rhombohedral Bi2Se3 [R-3m], Ge on Bi's site, with the pure elements as reservoirs; r2SCAN+rVV10 with HSE06 band edges (remark: not checked against measurements); formation energy (EF = Eg/2): 0.90 eV; ground-state defect charge for EF − EV = Eg/2: -1 e
cubic ordered ZnSe0.25S0.75 [P-43m], Li(i) defect, ordered alloy, chemical potentials referenced to the elemental phases; HSE06 (remark: a lower state may be missing; not checked against measurements); formation energy (EF = Eg/2): -0.82 eV; ground-state defect charge for EF − EV = Eg/2: 1 e; ΔEf(q = +1) with the Fermi energy at the VBM: -2.34 eV